Computed values

DD-PBE0 gives nitrogen substituting for oxygen in amorphous indium gallium oxide with In:Ga = 1:5 (at an O site originally bonded to Ga at 1.83 Å, Ga at 1.85 Å, In at 2.13 Å, Fermi level at the conduction band minimum, against ½N2 and ½O2) (remark: a learned potential made the glass; not checked against measurements, and a related check on crystals missed; one site in one model) an energy required to form the defect in charge state +1 of 6.96 eV and an energy required to form the defect in charge state -1 of 3.09 eV.
RPBE//rev-vdW-DF2 gives adsorbed CH₃C(C)(CH₃)NH₂ on Rh(111) (remark: the same calculation in rev-vdW-DF2 missed its lab check) a formation energy relative to CH₄(g), NH₃(g) and H₂(g) of 4.06 eV.
HISS predicts that a single F-for-O substitution in an amorphous oxide with cation composition In:Ga:Zn = 1:1:4 (at an O site originally bonded to Zn at 1.94 Å, Zn at 1.99 Å, Zn at 2.01 Å, Zn at 2.02 Å, Fermi level at the conduction band minimum, against ½F2 and ½O2) (remark: a learned potential made the glass; not checked against measurements; one site in one model; may include the glass's own relaxation) has an energy required to form the defect in charge state +1 of -0.53 eV and an energy required to form the defect in charge state -1 of 0.62 eV.
r2SCAN+rVV10//rev-vdW-DF2 gives the CHCHCHC/TiSi₂(021) adsorption system (C49 phase, Si outermost layer, axes ordered a < c < b) (remark: the same calculation in rev-vdW-DF2 missed its lab check) a ΔE_f [CH₄(g)/H₂(g) reference] of 4.93 eV.
RPBE//rev-vdW-DF2 predicts that CCHCHCHCC on the (111) surface of iridium precovered with 5.8 oxygen atoms per nm² (1.03 nm² cell) (remark: the same calculation in rev-vdW-DF2 missed its lab check on clean surfaces) has a ΔE_f [CH₄(g)/H₂(g) reference] of 9.20 eV and a weakening of adsorption relative to the clean surface (positive if weaker) of 1.19 eV.
HISS gives an O vacancy near the interface of amorphous HfO2 on amorphous InGaZn4O7 (0.1 Å into the amorphous InGaZn4O7 from interface 2, at a site bonded to 2 Hf + 1 Zn, Fermi level at the VBM of amorphous InGaZn4O7, against O2 molecules) (remark: one site in one model; a lower structure may be missing; not checked against measurements) a formation energy of the +2 charge state of -2.92 eV.
rev-vdW-DF2 predicts that NH₂* on Ru(0001) with C5H5 preadsorbed at 1.9 nm⁻² (1.59 nm² cell) (remark: this method missed its lab check on clean surfaces) has a ΔE_f [NH₃(g)/H₂(g) reference] of -0.63 eV.
HSE06 (relaxed in HSE06) predicts that interstitial F in non-crystalline In-Zn oxide of metal ratio In:Zn = 1:3 (at a site where it rests at charge -1 as a fluoride ion, with F bonded to Zn at 2.00 Å, In at 2.36 Å, In at 2.47 Å, Fermi level at the conduction band minimum, against ½F2) (remark: a learned potential made the glass; not checked against measurements; one site in one model) has an energy required to form the defect in charge state -1 of -2.82 eV.
HISS predicts that interstitial F in amorphous In-Ga-Zn oxide (In:Ga:Zn = 1:4:1) (at a site where it rests at charge -1 as a fluoride ion, with F bonded to Ga at 1.94 Å, In at 2.32 Å, Fermi level at the conduction band minimum, against ½F2) (remark: a learned potential made the glass; not checked against measurements; one site in one model) has an energy required to form the defect in charge state -1 of -3.86 eV.
HISS gives an O vacancy near the a-HfO₂/monolayer-WSe₂ interface (6.3 Å into the amorphous HfO2 from interface 2, at a site bonded to 3 Hf, Fermi level at the VBM of monolayer WSe2, against O2 molecules) (remark: one site in one model; the defect moves or rebonds away from this site; not converged with the cell's size; a lower structure may be missing; not checked against measurements) a formation energy of the +2 charge state of 1.38 eV.
optB88-vdW//rev-vdW-DF2 predicts that adsorbed CH₃CH(CH₂)OH on Cu(111) (remark: the same calculation in rev-vdW-DF2 missed its lab check) has a formation energy relative to CH₄(g), H₂O(g) and H₂(g) of 2.53 eV.
optB88-vdW//rev-vdW-DF2 predicts that Al(Me-AMD)(CH₃) adsorbed on Al/Sc-terminated Al₃Sc(111) (Me-amd: N,N'-dimethylacetamidinate) (remark: the same calculation in rev-vdW-DF2 missed its lab check) has a ΔE_f [Al(s), CH₄(g), NH₃(g), H₂(g) reference] of 2.47 eV.